According to r2SCAN meta-GGA, H substituting for O (site 3 of 4) in Ag2CuAsO4 (P1) (1 in 16) has a substitution energy E_sub of 2.00 eV.
According to r2SCAN meta-GGA, the (10-10) surface of CoZnZr (P-62m) (5.9 Å thick film) has an electronic density of states near the Fermi level (within about 0.2 eV) of 0.826 states/eV per atom.
At the r2SCAN meta-GGA level, Ba3PSb2 (P-62m) shows a lattice constant a of 9.018 Å and a lattice parameter c of 6.816 Å.
According to r²SCAN+D3(BJ)-ATM, a Sb-for-Se substitution (SbSe) in ReS6Se2Ta3 (Cm) (1/4 substitution) has an electronic density of states near the Fermi level (within about 0.4 eV) of 0.293 states/eV per atom.
At the mBEEF level, the (001) surface of BHf2N (Cmcm) (9.5 Å thick film) (remark: doubtful: it includes the strain energy of another functional's geometry) shows an E_surf of 2.57 J/m2.
At the optPBE-vdW level, a Sb-for-Ge substitution (SbGe) (next to 2 Ge and 2 Sn) in Ge5Sn3 (P-4m2) (1/20 substitution) shows an electronic density of states near the Fermi level (within about 0.4 eV) of 0.137 states/eV per atom.
According to r2SCAN meta-GGA, the (001) surface of ZnO (Pnma) (5.2 Å film) has an E_surf of 0.54 J/m2.
At the HISS level, half-Heusler AsCdNa shows a computed smallest direct gap of 0.523 eV and a hole eff. mass (directional harmonic avg.) of 0.098 m_e.
At the DFT-LDA level, the (110) surface of Co4CuSc5 (P4/mmm) (8.7 Å thick film) shows a computed band-gap energy of 0.00 eV.
According to mBEEF, a Ca-for-Ba substitution (CaBa) (site 2 of 2) in Ba3BiO9Sc2 (P-3m1) (1/6 substitution) has an electronic density of states near the Fermi level (within about 0.4 eV) of 0.622 states/eV per atom.
At the HISS level, the (11-20) surface of C2GaGeMo4 (P-6m2) (6.2 Å thick film) shows an E_vac − EF of 4.09 eV.
According to DFT-LDA, the (001) surface of BaAg2GeS4 (I222) (15.9 Å film) (remark: doubtful: it includes the strain energy of another functional's geometry) has an E_surf of 0.44 J/m2.
At the r2SCAN meta-GGA level, Ge substituting for C in Sc4C3 (I-43d) (1 in 12) shows a lattice constant a of 7.332 Å, an average nearest-neighbor distance at the 4-coordinate dopant site of 2.507 Å and a relative change in mean atomic volume of 5.405 %.
According to PBEsol+DMFT, Al5Mo2Ni (P4/mmm) has a maximum long-time d-shell magnetic moment in the paramagnetic phase of 0.355 μB and a max. instantaneous d moment of 1.698 μB.
At the PET-MAD-S 1.6 (machine-learned potential) level, the (100) surface of Sc2Ru3Al (Cmmm) (6.5 Å film) shows an E_surf of 2.31 J/m2.
At the SevenNet-l3i5 (machine-learned potential) level, Sr2Si2S5O (I4/mmm) shows a bulk modulus of 77 GPa.